DFT results

When the barium scandium rhodium oxide BaScRhO6 [P-31c] (-3% biaxial strain in the (0001) plane, other dimensions held) is calculated with DFT (r2SCAN) (remark: doubtful: the average over energy may be far from the value at the Fermi level itself, and can even change the other way), the spin polarization ratio near the Fermi energy is 36.71 %.
When RbCuScF6 [P312] is calculated with DFT (r2SCAN), the spin polarization ratio near the Fermi energy is -100 % and the largest atomic spin magnetic moment is 0.781 μ_B.
We ran DFT-PBEsol on the cadmium nickel oxide Cd2NiO3 [P-3m1] (remark: doubtful) and found that its spin polarization ratio near the Fermi energy is 67.65 %.
When ZrTiV2Pd12 [I4/mmm] is calculated with DFT (LDA) (remark: doubtful: the average over energy may be far from the value at the Fermi level itself, and can even change the other way), the spin polarization ratio near the Fermi energy is 66.93 %.
When VMo3Se7Te [P3m1] is calculated with DFT (LDA) (remark: doubtful: the smearing may have much effect on the result), the spin polarization ratio near the Fermi energy is -4.43 % and the largest atomic spin magnetic moment is 0.514 μ_B.
We ran DFT (LDA) on OsCl2F6 [R-3] and found that its spin polarization ratio near the Fermi energy is 97.77 % and its largest atomic spin magnetic moment is 1.423 μ_B.
When the vanadium aluminum oxide V2AlO6 [C2/m] is calculated with DFT (r2SCAN), the spin polarization ratio near the Fermi energy is 99.56 % and the largest atomic spin magnetic moment is 0.536 μ_B.
When the indium vanadium fluoride InVF6 [Fm-3m] is calculated with AM05, the spin polarization ratio near the Fermi energy is 100 % and the largest atomic spin magnetic moment is 1.862 μ_B.
We ran r2SCAN+rVV10 on VNiCl4I2 [C2/m] and found that its spin polarization ratio near the Fermi energy is 99.99 % and its largest atomic spin magnetic moment is 1.595 μ_B.
We ran DFT (r2SCAN) on CoNiPt2 intermetallic [P-6m2] and found that its spin polarization ratio near the Fermi energy is -66.81 %, its modulus of rigidity (Hill average) is 83.71 GPa, its Hill Young's modulus EH is 223.9 GPa, its single-crystal elastic constant C11 is 362.8 GPa, its single-crystal elastic constant C12 is 181.6 GPa and its single-crystal elastic constant C13 is 155.1 GPa.
We ran DFT-PBEsol on Ni2AgCu5 intermetallic [C2/m] and found that its spin polarization ratio near the Fermi energy is -5.52 % and its largest atomic spin magnetic moment is 0.099 μ_B.
When the cesium potassium vanadium bromide Cs2KVBr6 [Fm-3m] is calculated with MS2, the spin polarization ratio near the Fermi energy is 100 % and the largest atomic spin magnetic moment is 1.930 μ_B.
When the rubidium vanadium bromide Rb2VBr5 [I4mm] (-2.4% uniaxial strain along [001]) is calculated with rSCAN, the spin polarization ratio near the Fermi energy is 100 % and the largest atomic spin magnetic moment is 1.899 μ_B.
We ran DFT-PBEsol on the calcium scandium molybdenum oxide Ca2ScMoO6 [C2/m] (remark: doubtful) and found that its spin polarization ratio near the Fermi energy is 13.76 % and its largest atomic spin magnetic moment is 0.175 μ_B.
We ran DFT (r2SCAN) on Ba2CoB2O6 [R-3m] (+3.6% biaxial strain in the (0001) plane) and found that its spin polarization ratio near the Fermi energy is -100 %, its largest atomic spin magnetic moment is 2.685 μ_B and its average in-plane normal stress (+ tensile, − compressive) is 9.880 GPa.
When the cerium copper ruthenium silicide Ce2CuRuSi2 [P-4m2] (+1.5% biaxial strain in the (001) plane, other dimensions held) is calculated with DFT-PBEsol, the spin polarization ratio near the Fermi energy is 47.38 %, the largest atomic spin magnetic moment is 0.527 μ_B, the energy relative to the unstrained structure is 4.232 meV per atom and the average in-plane normal stress (+ tensile, − compressive) is 2.316 GPa.